compound & space group & case & theory & result & expt. \\
\hline
β-KBH$_{4}$ & - & - & SG4 & formation energy from the elements -0.34 eV/atom & KBH4 (Fm-3m): formation enthalpy = -227.4 kJ/mol (298 K) \\
CdGeP$_{2}$ chalcopyrite & - & point defect Re$_\text{Cd}$, substitution level 1/10 & HSE06 & computed maximum gap around the Fermi energy 1.022 eV; computed highest occupied to lowest unoccupied eigenvalue gap 0.000 eV & undoped CdGeP2 (chalcopyrite, I-42d): band gap = 1.72 eV \\
hexagonal TiCoSi & P$\bar{6}$2m, hexagonal & - & PBEsol & R(589 nm) 56.92 %; RI at 589 nm 3.574; RI at 193 nm 1.933; k (193 nm) 2.046 & - \\
Ir5Pt & Cmmm & - & PBEsol & near-Fermi-level density of states (DOS, window half-width ≈ 0.2 eV) 0.996 states/eV per atom; Hill shear modulus 208.3 GPa; E$_{VRH}$ 525.7 GPa; Poisson's ratio (Hill) 0.262; v$_{L}$ (polycrystal) 5.355 km/s; S-wave velocity of the polycrystalline material 3.042 km/s & - \\